DFT results

## Ag at the Σ5 (310)[001] symmetric tilt grain boundary in fcc Ir, 1.07 solute atoms per nm²
RPBE results
remark: the same calculation in r2SCAN missed its lab check
energy change on moving the solute from its most stable bulk Ir site to the most stable segregation site (negative if bound): -1.01 eV